DFT results

Crystal, System, Functional, Remark, Minimum bond distance r_min(Re–Re) [Å], Maximum Re–Re bond length [Å], Surface–adsorbate Re–Si bond length [Å]
bare Re(0001), "surface Re atom (bonded to 9 Re, and to Si of the adsorbate; level with the adsorbate-free surface's top heavy atom; one of 2 alike) beside the adsorbed product of the step SiMe3(NMe2) → SiMe3* + NMe2*, coverage 0.95 per nm²", r2SCAN+rVV10, the product may have lower forms, 2.61, 2.89, 2.60